First-principles data

Task: estimate the DFT-PBEsol result for the (100) surface of RbAuS (Cmcm) (6.6 Å film).
Answer: ionization energy 4.4 eV

Q: What does DFT-PBEsol give for CSi₃ (P2₁/m, #11)?
A: The density of states within about 0.4 eV of the Fermi level is 0.200 states/eV per atom and the highest zone-centre vibration of the computed cell is 812.9 cm⁻¹.

Task: estimate the PBE0@PBE result for a neutral Si-on-Ge antisite in GeSiN2O (P1) (30-atom cell).
Answer: theoretical widest gap near the Fermi level 6.276 eV and theoretical gap between filled and empty levels 6.276 eV

Q: What does DFT-PBEsol give for As_Se in GeSb₂Se₂Te₂ (R3̄m, #166) (1 out of 8)?
A: The density of states within about 0.4 eV of the Fermi level is 0.329 states/eV per atom.

Task: estimate the DFT (LDA) result for the (11-20) surface of Na2ClBr (R-3m) (8.0 Å film).
Answer: mean distance to the nearest neighbour 2.693 Å, distance between the film's outermost nuclei 6.235 Å and shortest distance between two atoms 2.650 Å

Task: estimate the DFT (r2SCAN) result for V substituting for Ti (site 1 of 3) in Ti3Ta3Al2C4 (P3m1) (11.1% V).
Answer: lattice constant a 3.091 Å, lattice constant c 18.67 Å, mean distance from the doped site to its 3 nearest neighbours 2.007 Å and change in volume per atom -0.859 %

Task: estimate the DFT (r2SCAN) result for C_N (site 4 of 4) in Mg₂GeSiN₄ (Pc, #7) (1 out of 16).
Answer: net spin moment of the cell 0.999 μB and largest spin moment on one atom 0.375 μB

Q: What does PBE+D3(BJ) give for a 2D sheet of HfZrSe₃Te (Pm, #6) (2 layers thick)?
A: The work function is 4.9 eV.

Task: estimate the DFT (LDA) result for PtPdSi2 (Pmc21).
Answer: formation energy -0.7 eV per atom

Task: estimate the hybrid DFT (HSE06) result for Fe_Ge in rutile GeO₂ (P4₂/mnm, #136) (with 25% iron).
Answer: theoretical widest gap near the Fermi level 1.806 eV, theoretical gap between filled and empty levels 1.806 eV, net spin moment of the cell 2 μB and largest spin moment on one atom 1.757 μB
In the lab, undoped GeO2 (rutile, P42/mnm) shows a band gap of 4.68 eV.

Task: estimate the PBE+D3 result for the ordered Ga₀.₅Al₀.₅P(010) surface (Pmc2₁, #26) (thickness t = 20.2 Å).
Answer: electron affinity 4.0 eV

Task: estimate the Stillinger-Weber (force field) result for ordered Cd₀.₂₅Hg₀.₇₅Te (P4̄3m, #215).
Answer: highest zone-centre vibration of the computed cell 186.6 cm⁻¹ and energy of mixing from CdTe and HgTe in the F-43m structure 0.013 meV/atom

Task: estimate the DFT (r2SCAN) result for Hf_Ti in TiNbSi₄ (F222, #22) (1 out of 6).
Answer: density of states within about 0.4 eV of the Fermi level 0.253 states/eV per atom

Task: estimate the DFT-PBEsol result for Li₂TaNbO₆ (C2, #5).
Answer: electron effective mass 1.65 electron masses

Task: estimate the DFT (LDA) result for P_Ge (site 3 of 6) in ordered Sn₀.₂₅Ge₀.₇₅ (Pmn2₁, #31) (with 8.33% phosphorus).
Answer: theoretical gap between filled and empty levels 0.000 eV

Task: estimate the DFT (r2SCAN) result for W₂CrMoO₁₂ (Imm2, #44) (remark: doubtful).
Answer: hole mass (harmonic mean over directions) 0.836 m_e